formula & space group & system & functional & result \\
\hline
Ta₅Mo & Cmmm, no. 65 & - & PET-OMAD-S (machine-learned potential) & compression modulus 185 GPa \\
La₅Ru₂Ga & Fmmm, no. 69 & Zn_Ga, 1/4 substitution & PBEsol & electronic density of states near the Fermi level (within about 0.4 eV) 0.919 states/eV per atom \\